{"formula": "heavily phosphorus-doped Si3Ge (P-4m2, doping concentration 2.5 × 10²⁰ cm⁻³, 0.694% of the Si sublattice)", "case": "ordered alloy, periodic array of neutral dopants, site beside 4 Si, at the undoped r2SCAN lattice, a competing form, moved to the site beside 2 Si and 2 Ge, site symmetry mm2", "xc": "r²SCAN", "remark": "not checked against measurements", "energy relative to the preferred configuration with -42m site symmetry [eV]": 0.020, "avg. NN bond length at the P atom [Å]": 2.380, "min. NN distance of P [Å]": 2.344, "longest first-neighbour distance around the phosphorus atom [Å]": 2.416, "displacement of the P atom from its ideal lattice site [Å]": 0.00}